DFT-LDA run on wurtzite AlN with 12.5% Mg and 12.5% Sn on the cation sublattice, zero stress, single Al36Mg6Sn6N48 SQS, monodomain state (remark: not checked against measurements) finished: piezoelectric constant e33 = 1.74 C/m², piezoelectric constant e31 = -0.70 C/m², piezoelectric constant e15 = -0.40 C/m², piezoelectric constant e31,f of a clamped film = -1.31 C/m²
RPBE//rev-vdW-DF2 run on CHNH on a tetragonal MoSi2(110) surface terminated by both Mo and Si atoms (remark: the same calculation in rev-vdW-DF2 missed its lab check) finished: formation energy (against CH4(g), NH3(g) and H2(g)) = 1.30 eV